{"compound": "MgSnMoO6", "space_group": "P42nm", "method": "r2SCAN", "elastic stiffness C11 [GPa]": 228, "elastic stiffness C12 [GPa]": 154, "elastic stiffness C13 [GPa]": 108, "elastic stiffness C33 [GPa]": 371, "elastic stiffness C44 [GPa]": 77.5, "elastic stiffness C66 [GPa]": 178}
{"compound": "trigonal HfVAt₆", "space_group": "P-31m", "method": "r2SCAN+rVV10", "effective mass of electrons in the (001) plane [m_0]": 3.6, "electron effective mass along c [m_0]": 0.82}
{"compound": "Sc2Ti2O7", "space_group": "C2/m", "method": "r2SCAN", "electron band mass [m_0]": 4.50}
{"compound": "tetragonal Na₂RuF₆", "space_group": "P4₂/mnm", "method": "r2SCAN", "volume per atom [A^3/atom]": 13.8}
{"compound": "zinc-blende GaSb", "space_group": "F-43m", "method": "GW (G0W0@r2SCAN)", "calculated lowest direct bandgap [eV]": 0.92, "renormalisation factor Z at the valence-band maximum": 0.76, "QP weight at the CBM": 0.77, "calculated fundamental gap including spin–orbit effects [eV]": 0.70, "calculated spin-orbit-corrected direct band-gap energy [eV]": 0.70, "measured": "band gap 0.7 eV (cubic, 300 K), band gap 0.67 eV (direct)"}
{"compound": "orthorhombic K₂Zn₅As₄", "space_group": "Cmcm", "method": "r2SCAN", "avg. Bader vol. (K) [Å3]": 20.5, "avg. Bader vol. (Zn) [Å3]": 15.4, "avg. Bader vol. (As) [Å3]": 29.6}
{"compound": "CaZnBi2", "space_group": "P4/nmm", "method": "r2SCAN+rVV10", "real permittivity ε′ at 633 nm": 12, "imaginary dielectric function ε2(633 nm)": 13}
{"compound": "hexagonal Zr₄InGaN₂", "space_group": "P-6m2", "method": "r2SCAN", "4d-projected electron count per Zr site in the occupied bands": 2.8, "Zr 4d-band center vs. EF (occupied states) [eV]": -2.81, "5s-projected electron count per In site in the occupied bands": 1.1, "In 5s-band center vs. EF (occupied states) [eV]": -5.69, "5p-projected electron count per In site in the occupied bands": 2.2, "In 5p-band center vs. EF (occupied states) [eV]": -2.76}